At the r2SCAN molecular dynamics level, the recoil ejection of HfF5 from the surface of monoclinic HfO2(-111), initially bare, with O replaced by 2 F at 10.7 per nm² (kick along the outward normal to the group HfF5 as a whole with ligands that it shared with its neighbours, which has 2 Hf-F and 3 F-Hf bonds to the surface and whose Hf lies 1.89 Å below the highest atom, 1.31 nm² cell at 0 K, one trajectory after a recoil of 8.789 eV, the departing fragment being the kicked atoms with any ligands that hung on them, less any that have broken away) (remark: may be off, as the trajectory didn't conserve energy well) shows a KE_⊥ of the departing fragment at 318 fs of 0.59 eV, a KE_⊥ of the departing fragment at 383.99 fs of 0.79 eV and a KE_⊥ of the departing fragment at 416.76 fs of 0.94 eV. According to r2SCAN molecular dynamics, the recoil ejection of MoH from the surface of H-modified Mo(110) (10.7 H nm⁻² added to the bare surface) (outward-normal kick to the whole MoH group incl. shared ligands, 10 Mo-Mo, 2 Mo-H and 2 H-Mo bonds to the surface, Mo 1.06 Å below the highest atom, 0.84 nm² cell, 0 K, single trajectory at 8.915 eV recoil, departing fragment = kicked atoms plus ligands still attached, minus any that broke away) has a KE_⊥ of the departing fragment at 13.89 fs of 7.55 eV, a KE_⊥ of the departing fragment at 27.09 fs of 6.03 eV, a KE_⊥ of the departing fragment at 40.98 fs of 5.06 eV, a KE_⊥ of the departing fragment at 57.6 fs of 3.82 eV, a KE_⊥ of the departing fragment at 77.4 fs of 2.68 eV and a KE_⊥ of the departing fragment at 101.6 fs of 1.70 eV. At the r2SCAN molecular dynamics level, the recoil ejection of CuH from the surface of H-modified Cu(111) (13.7 H nm⁻² added to the bare surface) (outward-normal kick to the whole CuH group incl. shared ligands, 9 Cu-Cu, 2 Cu-H and 2 H-Cu bonds to the surface, Cu 0.79 Å below the highest atom, 0.66 nm² cell, 0 K, single trajectory at 5.716 eV recoil, departing fragment = kicked atoms plus ligands still attached, minus any that broke away) shows a KE_⊥ of the departing fragment at 13.95 fs of 5.20 eV, a KE_⊥ of the departing fragment at 26.97 fs of 4.81 eV, a KE_⊥ of the departing fragment at 40.17 fs of 3.99 eV, a KE_⊥ of the departing fragment at 55.57 fs of 2.87 eV, a KE_⊥ of the departing fragment at 73.17 fs of 1.84 eV and a KE_⊥ of the departing fragment at 99.57 fs of 0.96 eV. At the r2SCAN molecular dynamics level, the recoil ejection of Si(OH)2 from the surface of amorphous SiO2 with 2.1 OSiMe3 and 2.1 OH per nm² (kick along the outward normal to the group Si(OH)2 as a whole, which has 2 Si-O bonds to the surface and whose Si lies 4.83 Å below the highest atom, 1.45 nm² cell at 0 K, one trajectory after a recoil of 17.43 eV, the departing fragment being the kicked atoms with any ligands that hung on them, less any that have broken away) (remark: may be off, as the trajectory didn't conserve energy well; a learned potential made the glass) shows a KE_⊥ of the departing fragment at 86.69 fs of 1.44 eV, a KE_⊥ of the departing fragment at 110.51 fs of 1.08 eV, a KE_⊥ of the departing fragment at 138.64 fs of 0.83 eV, a KE_⊥ of the departing fragment at 182.37 fs of 0.47 eV, a KE_⊥ of the departing fragment at 226.12 fs of 0.32 eV and a KE_⊥ of the departing fragment at 284.26 fs of 0.21 eV. At the r2SCAN molecular dynamics level, the recoil ejection of Cl from the surface of Si(110), with one H on each top Si atom, then modified (added HCl: 4.8 per nm²) (kick along the outward normal to the Cl atom, which has 1 Cl-Si bond to the surface and is outermost, 1.25 nm² cell at 0 K, one trajectory after a recoil of 4.766 eV, the departing fragment being the kicked atoms with any ligands that hung on them, less any that have broken away) shows a KE_⊥ of the departing fragment at 10.27 fs of 4.09 eV, a KE_⊥ of the departing fragment at 22.5 fs of 2.78 eV, a KE_⊥ of the departing fragment at 37.9 fs of 1.45 eV, a KE_⊥ of the departing fragment at 62.1 fs of 0.20 eV, a KE_⊥ of the departing fragment at 106.1 fs of 0.95 eV and a KE_⊥ of the departing fragment at 178.22 fs of 0.50 eV. According to r2SCAN molecular dynamics, the recoil ejection of SiF3 from the surface of slab of Si0.5Ge0.5(100)-(2×1) with each dimer atom capped by a single H and HF subsequently added at an areal density of 4.9 nm⁻² (kick along the outward normal to the group SiF3 as a whole, which has 1 Si-Ge bond to the surface and whose Si lies 1.44 Å below the highest atom, 1.22 nm² cell at 0 K, one trajectory after a recoil of 4.797 eV, the departing fragment being the kicked atoms with any ligands that hung on them, less any that have broken away) (remark: may be off, as the trajectory didn't conserve energy well) has a KE_⊥ of the departing fragment at 170.8 fs of 0.44 eV and a KE_⊥ of the departing fragment at 227.8 fs of 0.15 eV. At the r2SCAN molecular dynamics level, the recoil ejection of Al(NH2) from the surface of AlN(0001), with NH2 on three in four of the top Al atoms and NH3 on the rest (kick along the outward normal to the group Al(NH2) as a whole, which has 3 Al-N bonds to the surface and whose Al lies 2.42 Å below the highest atom, 1.00 nm² cell at 0 K, one trajectory after a recoil of 13.92 eV, the departing fragment being the kicked atoms with any ligands that hung on them, less any that have broken away) (remark: may be off, as the trajectory didn't conserve energy well) shows a KE_⊥ of the departing fragment at 104.88 fs of 0.43 eV, a KE_⊥ of the departing fragment at 158.88 fs of 0.14 eV, a KE_⊥ of the departing fragment at 205.38 fs of 0.34 eV, a KE_⊥ of the departing fragment at 238.38 fs of 0.35 eV, a KE_⊥ of the departing fragment at 278.69 fs of 0.48 eV and a KE_⊥ of the departing fragment at 327.78 fs of 0.36 eV.